Calculations on BaBiS2F (P4/nmm) with SevenNet-l3i5 (machine-learned potential) (remark: without LO-TO splitting) yield a top zone-centre optical mode of 350 cm^-1.

With PET-OMat-S (machine-learned potential), we obtain for Si₄C₃Sn (R3m, rhombohedral) (remark: without LO-TO splitting) a top zone-centre optical mode of 787 cm^-1.

With PET-MAD-S 1.6 (machine-learned potential), we obtain for strontium platinum copper arsenide (SrPtCuAs₂) (P4/nmm, tetragonal) (remark: without LO-TO splitting) a top zone-centre optical mode of 202 cm^-1.

Calculations on PdAg₄Sn intermetallic (C2/m, monoclinic) with GGA-PBEsol (remark: without LO-TO splitting) yield a top zone-centre optical mode of 179 cm^-1.